Calculated properties

[r²SCAN] Hf6C5N (C2/m), dilute Yb solute: heat of solution of Yb = -0.43 eV, heat of solution of Yb at saturation = 0.91 eV, change of volume by one atom of Yb = 3.6 Å³